Relaxed structures from a DFT study of a free-standing (111) film of 6 cation layers cut from cubic (fluorite, Fm-3m) CeO2; 1×2 cell, bare, doped with 2 Gd for Ce and 1 O vacancy per 102 Å² cell

They can include metastable forms, forms that only their symmetry keeps from distorting, and reference structures, such as a clean host or a free molecule. Many lattices were held, and may come from another functional. Learned potentials proposed many of the starting structures, and made any amorphous part.

A film (46 Ce, 2 Gd and 95 O atoms), relaxed in r2SCAN+rVV10:
143
Lattice="7.6747 0 0 7.6747 13.293 0 0 0 31.2" pbc="T T F"
O 1.932 3.301 7.025
O 5.769 3.337 7.012
O 3.863 6.666 7.022
O 7.671 6.669 7.016
O 13.445 10.003 7.046
O 3.863 0 7.056
O 9.605 9.97 7.065
O 7.677 13.29 7.056
Ce 1.932 1.127 7.816
Ce 5.77 1.108 7.822
Ce 3.869 4.431 7.768
Ce 7.665 4.428 7.76
Ce 5.771 7.752 7.805
Ce 9.604 7.782 7.769
Ce 7.678 11.087 7.825
Ce 11.536 11.09 7.821
O 9.601 5.539 8.518
O 3.858 2.224 8.593
O 7.681 2.219 8.587
O 5.77 5.549 8.572
O 7.653 8.855 8.607
O 11.56 8.861 8.602
O 9.607 12.221 8.612
O 13.445 12.197 8.62
O 9.61 7.766 10.048
O 5.769 1.139 10.142
O 3.865 4.45 10.068
O 7.668 4.439 10.059
O 7.701 11.065 10.126
O 11.515 11.07 10.12
O 1.933 1.186 10.16
O 5.764 7.694 10.209
Ce 9.592 5.54 10.763
Ce 3.846 2.245 10.944
Ce 7.692 2.238 10.936
Ce 5.774 5.534 10.939
Ce 7.698 8.851 10.945
Ce 11.517 8.861 10.928
Ce 9.607 12.194 10.926
Ce 13.446 12.193 10.923
O 3.844 0.003 11.681
O 5.773 3.37 11.686
O 9.615 9.938 11.689
O 5.765 9.979 11.671
O 7.697 13.291 11.676
O 9.603 3.514 11.784
O 7.853 6.568 11.779
O 11.351 6.582 11.801
O 7.641 2.177 13.24
O 5.742 5.572 13.243
O 9.607 12.16 13.244
O 3.899 2.189 13.251
O 7.666 8.925 13.254
O 11.557 8.898 13.256
O 13.447 12.197 13.258
Ce 5.783 3.359 14.029
Ce 9.602 9.953 14.038
Ce 0.009 0.002 14.053
Ce 3.857 0.006 14.053
Gd 1.916 3.177 14.113
Ce 3.94 6.711 14.11
Gd 7.572 6.72 14.117
Ce 5.778 10.006 14.053
O 7.792 4.498 14.75
O 3.705 4.551 14.725
O 9.635 7.606 14.714
O 1.929 1.052 14.839
O 7.694 11.095 14.84
O 11.524 11.089 14.835
O 5.775 1.111 14.85
O 5.752 7.807 14.869
O 5.751 3.392 16.308
O 9.606 9.914 16.35
O 0.011 0.004 16.412
O 3.856 0.004 16.406
O 3.876 6.675 16.434
O 5.775 9.998 16.412
O 1.942 3.29 16.453
O 7.673 6.687 16.459
Ce 7.703 4.456 17.132
Ce 1.932 1.111 17.189
Ce 5.77 1.117 17.176
Ce 3.833 4.445 17.158
Ce 9.602 7.747 17.174
Ce 5.78 7.774 17.224
Ce 7.687 11.087 17.188
Ce 11.531 11.082 17.184
O 7.652 2.237 17.944
O 9.613 5.55 17.935
O 3.885 2.229 17.958
O 5.766 5.532 17.967
O 7.697 8.895 17.985
O 11.522 8.885 17.977
O 9.611 12.165 17.954
O 13.444 12.195 17.971
O 1.93 1.118 19.512
O 5.773 1.113 19.54
O 3.839 4.441 19.519
O 7.703 4.446 19.516
O 5.774 7.764 19.541
O 9.607 7.755 19.524
O 7.691 11.097 19.544
O 11.527 11.091 19.541
Ce 3.855 2.229 20.307
Ce 7.686 2.233 20.302
Ce 5.773 5.541 20.303
Ce 9.607 5.546 20.309
Ce 7.695 8.874 20.325
Ce 11.523 8.872 20.321
Ce 9.608 12.194 20.319
Ce 13.446 12.198 20.317
O 0.022 0.017 21.114
O 3.845 0.016 21.112
O 1.933 3.329 21.107
O 5.771 3.338 21.098
O 3.852 6.655 21.109
O 7.692 6.655 21.112
O 5.772 9.979 21.117
O 9.609 9.976 21.115
O 3.857 2.23 22.63
O 7.685 2.232 22.63
O 5.772 5.545 22.631
O 9.609 5.544 22.632
O 7.692 8.873 22.641
O 11.526 8.872 22.638
O 9.609 12.192 22.637
O 13.445 12.2 22.635
Ce 0.015 0.014 23.422
Ce 3.853 0.013 23.424
Ce 1.934 3.334 23.42
Ce 5.772 3.335 23.423
Ce 3.854 6.653 23.423
Ce 7.69 6.653 23.424
Ce 5.772 9.98 23.428
Ce 9.61 9.979 23.433
O 1.934 1.121 24.18
O 5.771 1.12 24.185
O 3.853 4.442 24.185
O 7.69 4.442 24.186
O 5.771 7.761 24.183
O 9.61 7.761 24.186
O 7.688 11.089 24.186
O 11.529 11.088 24.188

A film (46 Ce, 2 Gd and 95 O atoms), relaxed in r2SCAN+rVV10:
143
Lattice="7.6747 0 0 7.6747 13.293 0 0 0 31.2" pbc="T T F"
O 7.671 0.002 7.039
O 5.766 3.313 7.032
O 9.578 3.313 7.032
O 11.509 6.646 7.018
O 7.672 6.657 7.016
O 9.585 9.978 7.032
O 13.434 9.979 7.031
O 11.509 13.278 7.05
Ce 1.916 1.101 7.81
Ce 5.753 1.102 7.81
Ce 3.835 4.43 7.784
Ce 7.672 4.428 7.786
Ce 5.758 7.754 7.773
Ce 9.586 7.754 7.772
Ce 7.671 11.081 7.796
Ce 11.509 11.086 7.807
O 3.835 2.221 8.573
O 7.672 2.21 8.605
O 5.755 5.536 8.563
O 9.589 5.536 8.563
O 7.672 8.867 8.585
O 11.509 8.862 8.564
O 9.575 12.182 8.607
O 13.443 12.182 8.607
O 1.952 1.096 10.122
O 5.718 1.096 10.122
O 3.835 4.437 10.089
O 7.672 4.463 10.107
O 5.758 7.744 10.081
O 9.585 7.744 10.081
O 7.671 11.065 10.138
O 11.509 11.084 10.106
Ce 3.835 2.221 10.909
Ce 7.672 2.223 10.903
Ce 5.75 5.541 10.894
Ce 9.594 5.541 10.894
Ce 11.509 8.847 10.857
Ce 7.672 8.871 10.897
Ce 9.571 12.177 10.94
Ce 13.447 12.177 10.94
O 7.672 0.035 11.632
O 5.75 3.334 11.661
O 9.594 3.334 11.661
O 3.834 6.638 11.667
O 7.672 6.715 11.723
O 9.612 9.939 11.656
O 13.406 9.939 11.656
O 11.509 13.224 11.778
O 3.834 2.232 13.219
O 7.672 2.284 13.24
O 5.756 5.533 13.24
O 9.587 5.533 13.24
O 11.509 8.832 13.229
O 7.672 9.029 13.369
O 9.444 12.077 13.362
O 13.575 12.076 13.362
Gd 7.672 0.17 14.005
Ce 5.747 3.331 14.038
Ce 9.596 3.331 14.038
Ce 3.834 6.608 14.041
Ce 7.672 6.65 14.05
Ce 9.679 9.921 14.006
Ce 13.339 9.921 14.006
Ce 3.834 0.003 14.065
O 1.973 1.154 14.81
O 5.696 1.154 14.81
O 3.834 4.43 14.82
O 7.672 4.464 14.827
O 5.73 7.724 14.801
O 9.614 7.724 14.801
O 11.509 11.053 14.801
O 5.902 10.041 16.245
O 9.441 10.041 16.245
O 7.672 13.181 16.306
O 5.761 3.337 16.392
O 9.582 3.337 16.392
O 7.672 6.681 16.365
O 11.509 6.65 16.392
O 11.509 13.261 16.36
Ce 1.898 1.078 17.151
Ce 5.771 1.078 17.151
Ce 3.834 4.431 17.174
Ce 7.672 4.431 17.166
Ce 5.771 7.782 17.158
Ce 9.572 7.782 17.158
Ce 11.509 11.106 17.17
Gd 7.671 11.103 17.349
O 3.834 2.191 17.928
O 7.672 2.171 17.914
O 5.767 5.563 17.942
O 9.576 5.563 17.942
O 11.509 8.931 17.854
O 7.671 8.825 18.004
O 9.649 12.196 17.998
O 13.368 12.196 17.998
O 1.908 1.121 19.524
O 5.76 1.121 19.524
O 3.834 4.433 19.497
O 7.671 4.418 19.503
O 5.715 7.771 19.506
O 9.628 7.771 19.506
O 11.509 11.054 19.548
O 7.671 11.089 19.593
Ce 3.834 2.215 20.289
Ce 7.672 2.214 20.3
Ce 5.751 5.546 20.293
Ce 9.592 5.546 20.293
Ce 7.671 8.862 20.317
Ce 11.509 8.871 20.313
Ce 9.599 12.192 20.323
Ce 13.418 12.192 20.323
O 3.834 0.008 21.105
O 7.671 0.018 21.12
O 5.748 3.336 21.093
O 9.595 3.336 21.093
O 3.834 6.639 21.102
O 7.671 6.652 21.076
O 9.593 9.963 21.123
O 13.424 9.963 21.123
O 3.834 2.221 22.619
O 7.672 2.231 22.623
O 5.76 5.546 22.615
O 9.583 5.547 22.616
O 7.671 8.855 22.636
O 11.509 8.857 22.634
O 9.594 12.192 22.639
O 13.423 12.192 22.639
Ce 3.834 0.01 23.425
Ce 7.672 0.008 23.421
Ce 5.753 3.331 23.406
Ce 9.591 3.331 23.406
Ce 7.672 6.646 23.418
Ce 11.509 6.649 23.416
Ce 9.591 9.969 23.427
Ce 13.426 9.969 23.427
O 1.917 1.12 24.178
O 5.752 1.119 24.178
O 3.834 4.439 24.168
O 7.672 4.442 24.176
O 5.752 7.751 24.184
O 9.59 7.751 24.184
O 7.671 11.079 24.179
O 11.509 11.077 24.184

A film (46 Ce, 2 Gd and 95 O atoms), relaxed in r2SCAN+rVV10:
143
Lattice="7.6747 0 0 7.6747 13.293 0 0 0 31.2" pbc="T T F"
O 3.837 0.015 7.009
O 1.933 3.345 7.023
O 5.74 3.348 7.016
O 11.515 6.677 7.045
O 7.675 13.272 7.032
O 7.674 6.652 7.063
O 9.603 9.971 7.054
O 13.425 9.97 7.054
Ce 1.94 1.109 7.771
Ce 5.732 1.107 7.763
Ce 3.839 4.429 7.81
Ce 7.672 4.461 7.763
Ce 5.748 7.765 7.823
Ce 9.605 7.768 7.819
Ce 7.675 11.098 7.819
Ce 11.513 11.079 7.816
O 7.669 2.225 8.513
O 3.839 2.221 8.577
O 5.722 5.533 8.608
O 9.63 5.541 8.602
O 7.677 8.902 8.617
O 11.515 8.872 8.612
O 9.606 12.195 8.593
O 13.418 12.19 8.588
O 7.681 4.45 10.044
O 1.92 1.129 10.072
O 5.749 1.118 10.063
O 5.772 7.745 10.125
O 9.584 7.749 10.12
O 11.512 11.099 10.134
O 3.833 4.368 10.214
O 7.676 11.164 10.167
Ce 7.66 2.236 10.753
Ce 5.767 5.531 10.944
Ce 9.589 5.542 10.926
Ce 7.677 8.876 10.93
Ce 11.515 8.867 10.918
Ce 9.602 12.214 10.942
Ce 13.421 12.208 10.935
Ce 3.843 2.201 10.961
O 3.839 0.033 11.661
O 7.686 6.62 11.692
O 11.512 6.655 11.667
O 5.758 9.969 11.677
O 9.596 9.972 11.681
O 7.67 0.203 11.811
O 5.931 3.252 11.779
O 9.413 3.262 11.804
O 13.431 12.144 13.249
O 3.811 2.274 13.25
O 5.74 5.606 13.255
O 9.631 5.58 13.255
O 7.677 8.845 13.25
O 11.516 8.865 13.254
O 9.587 12.154 13.257
Gd 3.845 0.031 14.022
Ce 7.675 6.634 14.041
Ce 2.024 3.398 14.105
Gd 5.643 3.411 14.112
Ce 11.525 6.686 14.055
Ce 9.612 9.974 14.056
Ce 13.415 9.97 14.056
Ce 7.658 13.173 14.108
O 1.724 1.224 14.718
O 5.95 1.188 14.724
O 7.713 4.294 14.721
O 5.763 7.773 14.845
O 9.597 7.766 14.839
O 7.672 11.039 14.846
O 3.827 4.499 14.876
O 11.515 11.052 14.851
O 3.833 0.088 16.341
O 1.959 3.344 16.433
O 7.677 6.592 16.353
O 11.521 6.679 16.421
O 5.764 9.975 16.417
O 9.591 9.974 16.412
O 7.686 13.245 16.428
O 5.741 3.355 16.456
Ce 5.761 1.133 17.144
Ce 1.928 1.12 17.164
Ce 7.676 4.418 17.172
Ce 3.853 4.455 17.228
Ce 5.756 7.764 17.192
Ce 9.604 7.759 17.188
Ce 7.678 11.068 17.206
Ce 11.517 11.099 17.163
O 7.688 2.215 17.932
O 3.841 2.222 17.983
O 5.772 5.567 17.985
O 9.592 5.557 17.977
O 7.681 8.838 17.964
O 11.515 8.878 17.971
O 9.622 12.201 17.959
O 13.411 12.207 17.951
O 1.917 1.117 19.523
O 5.773 1.123 19.519
O 3.847 4.447 19.549
O 7.68 4.426 19.523
O 5.76 7.771 19.547
O 9.601 7.766 19.544
O 7.679 11.083 19.522
O 11.519 11.09 19.54
Ce 3.846 2.221 20.313
Ce 7.681 2.221 20.31
Ce 9.596 5.549 20.324
Ce 5.767 5.55 20.327
Ce 7.68 8.868 20.326
Ce 11.518 8.877 20.317
Ce 9.605 12.199 20.311
Ce 13.432 12.202 20.307
O 0.006 0.006 21.108
O 3.845 0.016 21.106
O 1.924 3.331 21.113
O 5.765 3.332 21.116
O 3.844 6.657 21.122
O 7.681 6.651 21.117
O 5.767 9.986 21.117
O 9.594 9.985 21.115
O 3.845 2.224 22.638
O 7.682 2.222 22.635
O 5.766 5.549 22.643
O 9.598 5.549 22.641
O 7.682 8.869 22.64
O 11.518 8.878 22.639
O 9.604 12.199 22.634
O 13.433 12.201 22.634
Ce 0.007 0.011 23.424
Ce 3.845 0.012 23.429
Ce 1.926 3.331 23.428
Ce 5.763 3.331 23.429
Ce 3.844 6.658 23.431
Ce 7.682 6.656 23.437
Ce 9.601 9.983 23.428
Ce 13.436 9.984 23.426
O 1.925 1.118 24.189
O 5.763 1.119 24.19
O 3.844 4.44 24.187
O 7.682 4.438 24.191
O 5.762 7.766 24.19
O 9.6 7.765 24.191
O 7.681 11.091 24.183
O 11.518 11.091 24.19
